First-principles data

At the r2SCAN on HSE06 geometries level, interstitial Au in diamond cubic Si [Fd-3m] (charge 0, spin 1/2, about Td symmetry, nucleus: Si with 4 Si at 2.35 to 2.44 Å and 1 Au at 2.77 Å, 2.77 Å from the atom with the most spin, mean of 6 alike) (remark: this charge is never the stable one; probably depends on the cell's size; the isotropic part lacks core polarization) shows an isotropic HFCC of ²⁹Si of -21.6 MHz and an anisotropic ²⁹Si hyperfine constant b (A∥ = a + 2b) of 0.10 MHz.
At the scalar-relativistic Hartree-Fock level, an isolated pair of neutral Ca and I atoms (lowest electronic state found, relative to the separate atoms) (remark: not checked against measurements) shows an E_int at R = 0.25 Å of 10860.4 eV, an E_int at R = 0.3 Å of 7069.0 eV, an E_int at R = 0.35 Å of 4772.8 eV, an E_int at R = 0.4 Å of 3360.7 eV, an E_int at R = 0.45 Å of 2453.7 eV and an E_int at R = 0.5 Å of 1842.1 eV.
According to a collision-limit estimate on CCSD(T)//PBE0-D3(BJ), the gas-phase reaction Ag(hfac)(PMe3) → Ag(hfac) + PMe3 (hfac: hexafluoroacetylacetonato) (remark: not checked against measurements) has a log₁₀ of the upper-bound high-pressure-limit rate coefficient in s⁻¹ at 200 °C of -1.0, a log₁₀ of the upper-bound high-pressure-limit rate coefficient in s⁻¹ at 300 °C of 2.3 and a log₁₀ of the upper-bound high-pressure-limit rate coefficient in s⁻¹ at 400 °C of 4.7.
According to rev-vdW-DF2, the reaction SiClF3* → SiClF2* + F* on Ni-terminated δ-Ni2Si(100) (axes b < a < c) (remark: DFT didn't follow the whole path) has a length of the breaking Si-F bond in the transition state of 1.78 Å, a TS imaginary mode frequency with a frozen slab (absolute value) of 86 cm-1, a Bader charge on the adsorbate in the transition state (net) of -0.51 e and a ZPE correction to the forward barrier of -0.05 eV.
At the r2SCAN + a Boltzmann size-effect model level, Al2NiSc [Cmcm] ((010) top surface, current in that plane and perpendicular to [100], single crystal with fully diffuse surfaces) (remark: not checked against measurements; its bulk resistivity comes from a calculation that missed its lab check) shows a ρ(295 K) of a square wire, w = h = 5 nm of 69.1 μΩ-cm, a ρ(295 K) of a square wire, w = h = 10 nm of 47.6 μΩ-cm and a ρ(295 K) of a square wire, w = h = 20 nm of 36.1 μΩ-cm.
At the r2SCAN-D4//ωB97X-D3(BJ) level, the gas-phase dissociative electron attachment e⁻ + ZrCp(OH)3 → Zr(OH)3⁻ + Cp (remark: not checked against measurements) shows a thermodynamic energy threshold E_thr at 0 K of 3.60 eV.
At the r2SCAN+rVV10 level, Hf(NMe2)4 adsorbed on bare NiAl(110) (coverage 1.08 per nm², intact) shows an adsorbate net charge from Bader analysis of -0.49 e and a Φ(with adsorbate) − Φ(without adsorbate) of -1.44 eV.
At the r2SCAN+rVV10 level, a short-circuited SrRuO3/BaTiO3/SrRuO3 (001) capacitor with a tetragonal P4mm film and SrO-terminated electrodes (17 cation planes thick, ending in TiO2, at -3% biaxial strain, cubic perovskite SrRuO3 strained to fit the film, abrupt single-domain model, at the interface that the polarization points away from) (remark: not checked against measurements) shows an interfacial separation (outermost film cations to first electrode plane) of 2.05 Å, a buckling of the interfacial electrode plane of 0.16 Å, an electrode Bader charge (half nearest the interface) of 1.97 e/nm², a mean O Bader charge (outermost O sites of the film) of -1.30 e and a signed distance from the film's outermost cation plane to its outermost oxygen atom (outward positive) of 0.17 Å.